Simulation summary

[PBEsol] SrSnO₃ (space group Imma), shear strain of +2.25% between the [001] and [100] directions (remark: without LO-TO splitting): highest optical phonon frequency at Γ = 730 cm⁻¹
[HSE06] YPb₂SbO₆ (space group C2/m), shear strain of +4.5% between the [001] and [010] directions (remark: without LO-TO splitting): highest optical phonon frequency at Γ = 756 cm⁻¹
[HSE06] MnCo₂AuN (space group P4/mmm), fixed MnCo₂CuN cell (remark: without LO-TO splitting): highest optical phonon frequency at Γ = 736 cm⁻¹
[r²SCAN] Zr₂MnVPt₄ (space group Cmmm) (remark: without LO-TO splitting): highest optical phonon frequency at Γ = 251 cm⁻¹